First-principles data

With PBEsol, we obtain for a neutral C vacancy (site 1 of 3) in trigonal Ge3Si2C3 [P3m1, trigonal] (supercell size: 32 atoms, reference: pure elements) (remark: doubtful: it includes the strain energy of another functional's geometry) an energy of formation of 0.33 eV. Calculations on a neutral V vacancy in Nb2VN3 [P-6m2] (24-atom cell, from the pure elements) with PET-OMat-S (machine-learned potential) yield an energy of formation of 3.84 eV. With PET-OMat-S (machine-learned potential), we obtain for a neutral native Li interstitial in hexagonal LiAg3 [P6_3/mmc, hexagonal] (+3% biaxial (0001) strain, 24-atom supercell, Ag-rich conditions) an energy of formation of 1.62 eV. Calculations on a neutral Ga-on-In antisite defect (site 2 of 2) in rhombohedral ScIn2GaO6 [R3, rhombohedral] (supercell size: 40 atoms, reference: pure elements) with r²SCAN+D3(BJ)-ATM yield an energy of formation of -0.17 eV. With PBEsol, we obtain for a neutral native O interstitial in monoclinic Fe2TeSO8F2 [C2, monoclinic] (supercell size: 28 atoms, reference: pure elements) an energy of formation of 1.78 eV. With LDA, we obtain for a neutral B interstitial defect in tetragonal ZrSiS [P4/nmm, tetragonal] (supercell size: 24 atoms, reference: pure elements) an energy of formation of 3.31 eV. With r2SCAN, we obtain for a neutral C vacancy (site 2 of 5) in C5Si [P3m1] (under +0.75% of biaxial strain in the (0001) plane ({111} on the underlying cubic axes), 54-atom cell, Si-rich) (remark: doubtful: it includes the strain energy of another functional's geometry) an energy of formation of 1.13 eV. Calculations on a neutral Co interstitial in CoNiSi4 [R-3m] (24-atom cell, from the pure elements) with MACE-MPA-0 (machine-learned potential) yield an energy of formation of 0.37 eV. Calculations on a neutral Ge-on-Sb antisite defect (site 2 of 2) in rhombohedral GeSb2S4 [R3m, rhombohedral] (supercell size: 28 atoms, reference: pure elements) with rev-vdW-DF2 yield an energy of formation of -0.12 eV. Calculations on a neutral native Pt interstitial in rhombohedral Pt [R-3m, rhombohedral] (biaxially strained by +2.4% in the (111) plane, supercell of 27 atoms, pure-element chemical potentials) with PBE (remark: doubtful: it includes the strain energy of another functional's geometry) yield an energy of formation of 8.60 eV. With PBEsol, we obtain for a neutral B vacancy in wurtzite BAs (supercell of 36 atoms, under boron-rich conditions) an energy of formation of 2.13 eV. With PBE, we obtain for a neutral Se vacancy (next to 4 Zn) in CdZn5S4Se2 [P3m1] (36-atom cell, from the pure elements) an energy of formation of 3.35 eV. With PET-OMat-S (machine-learned potential), we obtain for a neutral Ni vacancy in La2NiSi3 [P-6m2] (24-atom cell, from the pure elements) an energy of formation of 1.32 eV. With PBEsol, we obtain for a neutral Ba vacancy in tetragonal BaZrO3 [I4/mcm, tetragonal] (supercell size: 30 atoms, reference: pure elements) (remark: doubtful: it includes the strain energy of another functional's geometry) an energy of formation of 9.29 eV. Calculations on a neutral Si-on-Ru antisite defect in FeSi-type RuSi (supercell of 32 atoms, under silicon-rich conditions) with AM05 (remark: doubtful: it includes the strain energy of another functional's geometry) yield an energy of formation of 0.34 eV. With PBE, we obtain for a neutral Al-on-Ga antisite (site 2 of 3) in In2Ga3AlN6 [Cm] (36-atom cell, from the pure elements) an energy of formation of -1.81 eV. Calculations on a neutral native O interstitial in trigonal ordered Mg0.25Zn0.75O [P3m1, trigonal] (supercell size: 32 atoms, reference: pure elements) with LDA yield an energy of formation of 1.39 eV. With PBEsol, we obtain for a neutral native La interstitial in trigonal La2O3 [P-3m1, trigonal] (-1% biaxial (0001) strain, 30-atom supercell, La-rich conditions) an energy of formation of 5.05 eV. Calculations on a neutral F interstitial in Ge2As2Te5 [P-3m1] (36-atom cell, from the pure elements) with rev-vdW-DF2 yield an energy of formation of -1.82 eV. Calculations on a neutral Hf vacancy in hexagonal ordered Hf0.5Zr0.5N [P-6m2, hexagonal] (supercell size: 36 atoms, reference: pure elements) with LDA (remark: doubtful: it includes the strain energy of another functional's geometry) yield an energy of formation of 4.87 eV. With PET-OMat-S (machine-learned potential), we obtain for a neutral P vacancy in tetragonal Ga3P2Sb [I-4m2, tetragonal] (supercell size: 30 atoms, reference: pure elements) an energy of formation of 2.91 eV. With PET-OMat-S (machine-learned potential), we obtain for a neutral B vacancy in trigonal HfB2 [P-3m1, trigonal] (supercell of 54 atoms, under boron-rich conditions) an energy of formation of 2.82 eV. With SevenNet-l3i5+D3(BJ) (machine-learned potential), we obtain for a neutral As-on-Ga antisite (site 5 of 5) in Ga7AlAs8 [Pm] (32-atom cell, from the pure elements) an energy of formation of 1.04 eV. Calculations on a neutral native N interstitial in rhombohedral Hf2CN [R-3m, rhombohedral] (supercell size: 28 atoms, reference: pure elements) with PBE (remark: doubtful: it includes the strain energy of another functional's geometry) yield an energy of formation of 2.99 eV.